Calculated properties

Calculations on monoclinic CoGe with PBEsol (remark: not checked against measurements) yield a G/A (ballistic) across (111) of 0.810 ×10¹⁵ S/m² and an average Sharvin conductance per unit area over all plane orientations of 0.642 ×10¹⁵ S/m². With RPBE, we obtain for orthorhombic MoCo₂B₄ (space group Immm) (remark: not checked against measurements) a G/A (ballistic) across (001) of 0.391 ×10¹⁵ S/m², a G/A (ballistic) across (100) of 0.506 ×10¹⁵ S/m², a G/A (ballistic) across (010) of 0.580 ×10¹⁵ S/m², a G/A (ballistic) across (110) of 0.560 ×10¹⁵ S/m², a G/A (ballistic) across (101) of 0.503 ×10¹⁵ S/m² and a G/A (ballistic) across (011) of 0.570 ×10¹⁵ S/m². With RPBE, we obtain for Ta3B4 (space group Immm) (remark: not checked against measurements) a G/A (ballistic) across (111) of 0.712 ×10¹⁵ S/m² and an average Sharvin conductance per unit area over all plane orientations of 0.700 ×10¹⁵ S/m². With r2SCAN, we obtain for orthorhombic LuAlSi (space group Cmcm) (remark: not checked against measurements) a G/A (ballistic) across (111) of 0.456 ×10¹⁵ S/m² and an average Sharvin conductance per unit area over all plane orientations of 0.404 ×10¹⁵ S/m².